Computed values

Q: What does RPBE-D3//r2SCAN+rVV10 give for SiH2Cl2 on fluorinated bixbyite In2O3(111) (3.4 bridging F/nm²) (undissociated, 0.56 molecules/nm²) (remark: not checked against measurements; partly dissociated, with a bond stretched by over 18%; at best metastable, as a reacted form is lower in r2SCAN+rVV10; a bond of the surface opens)?
A: The energy of adsorption, negative when adsorption is favorable is -0.87 eV.

Task: estimate the scalar-relativistic r2SCAN result for an isolated neutral Cl–Kr atom pair (different orbitals for different spins, lowest state found).
Answer: number of spin-up minus spin-down electrons with the atoms 0.2 Å apart 1, number of spin-up minus spin-down electrons with the atoms 0.25 Å apart 1, number of spin-up minus spin-down electrons with the atoms 0.3 Å apart 1, number of spin-up minus spin-down electrons with the atoms 0.35 Å apart 1, number of spin-up minus spin-down electrons with the atoms 0.4 Å apart 1 and number of spin-up minus spin-down electrons with the atoms 0.45 Å apart 1

Task: estimate the r2SCAN+rVV10 result for one Mn adatom on free-standing graphene with an isolated C vacancy at a biaxial tensile strain of 6% (adatom binding site, substrate supercell of 71 atoms).
Answer: WF, atom side 4.39 eV

Q: What does PBE0-D3(BJ) give for the gas-phase reaction ZnBr2 → ZnBr + Br?
A: The BDE_298 is 366.6 kJ/mol and the reaction entropy at 298 K and 1 bar is 136 J/(mol K).